Calculated properties

Si(001)-2×1 with adsorbed H on all spectator sites, band of the antisymmetric Si-H stretch of SiH3 bonded to Ge (4 modes per cell) at the reacting site after the step Si2H6(g) → SiH3* + SiH3* (at the two atoms of one dimer (bare Ge and bare Ge)), 2.4 nm² surface cell by DFT (PBEsol) (remark: not checked against measurements; the product may have lower forms; rough, from few k-points) -> IR intensity per cell summed over both in-plane directions 340 km/mol
non-crystalline In–Ga–Zn oxide with [In]:[Ga]:[Zn] = 2:1:3, In atom (neighbours O at 2.04, 2.11, 2.12, 2.15 and 2.26 Å; nearest metal Ga at 2.93 Å; 4.78 Å from the defect) at an O vacancy (charge +1; the missing O was bonded to 2 In and 1 Zn; nearest metals In at 2.1 Å, In at 2.3 Å, Zn at 2.3 Å, In at 3.0 Å and In at 3.2 Å) by HSE06 on r2SCAN geometries (remark: a learned potential made the glass; this form is never the stable one in HSE06) -> Ns↑ − Ns↓ in the atom's PAW sphere 0.005 electrons, atomic p spin population (PAW sphere) 0.003 electrons, d spin density integrated over the atom's PAW sphere 0.000 electrons
N(CH3)2(a) → CH3NCH2(a) + H(a) on the Si-terminated (111) face of CoSi2 by RPBE//rev-vdW-DF2 -> activation energy from the adsorbed reactant 1.15 eV
tetragonal (P4mm) PbTiO3(001) sandwiched between short-circuited Cr(001) electrodes, 17 cation planes thick, ending in TiO2, bcc Cr strained to fit the film, abrupt single-domain model, planes counted from the interface that the polarization points away from by r2SCAN+rVV10 (remark: not checked against measurements) -> average cation Bader charge in cation layer 7 2.30 e, average cation Bader charge in cation layer 8 1.43 e, average cation Bader charge in cation layer 9 2.29 e, average cation Bader charge in cation layer 10 1.43 e, average cation Bader charge in cation layer 11 2.29 e, average cation Bader charge in cation layer 12 1.43 e